Computed values

Crystal  Case  Method  Remark  Result
tetragonal (P42/nmc) ZrO2 with Ca on 3.12% of the cation sites and W on 3.12% of the cation sites  stress-free, one quasi-random Zr30CaWO64 cell  r²SCAN+rVV10  -  cell volume per cation 33.74 Å^3
hydroxylated bixbyite Y2O3(111), with 3.1 bridging OH per nm²  Al atom (in C2H6Al; bonded to 2 C, and to 2 O of the surface) of the adsorbed product of the step O-H* + AlMe3 → O-AlMe2* + CH4, coverage 0.52 per nm²  r²SCAN ΔSCF on r²SCAN+rVV10 geometries  not checked against measurements; the product may have lower forms  ΔBE(Al 2p3/2) vs. Al bonded to 3 C in AlMe3(g) -2.75 eV; initial-state Al 2p3/2 binding energy shift vs. Al bonded to 3 C in gas-phase AlMe3 -1.63 eV; final-state term of the Al 2p3/2 CLS (total minus initial-state part) relative to Al bonded to 3 C in gaseous AlMe3 -1.12 eV